Formula	Symmetry	Case	Theory	Remark	Result
MgGaAlSeSTe₂	P1	+1% biaxial strain in the (010) plane	HISS	-	computed smallest direct gap 3.132 eV
Hf₃Se₄Te₂	C2/m	-1.5% biaxial strain in the (100) plane	r2SCAN+rVV10	-	DOS within ~0.2 eV of EF 0.066 states/eV per atom
Ag₂Cd₂I₅Cl	Cm	-	DFT-r2SCAN	-	formation energy from the elements -0.74 eV/atom
TiIrCoGe	I-4m2	+2% uniaxial strain along [001], other dimensions held	PET-OMat-S (machine-learned potential)	without LO-TO splitting	highest optical phonon frequency at Γ 270 1/cm
AgZn₃InO₅	P1	-	MACE-MPA-0 (machine-learned potential)	-	bulk elastic modulus 104 GPa
dhcp Pd	P63/mmc	+1.6% uniaxial strain along [11-20], other dimensions held	GFN1-xTB (tight binding)	-	strain energy Es 2.474 meV atom⁻¹; stress along the uniaxial loading direction (positive for tension) 2.438 GPa
PNO	I2₁2₁2₁	+1.6% uniaxial strain along [100]	DFT-HSE06	-	computed smallest direct gap 7.253 eV
La₃Ni₂Au	P4/mmm	-	MACE-MPA-0 (machine-learned potential)	-	formation energy from the elements -0.42 eV/atom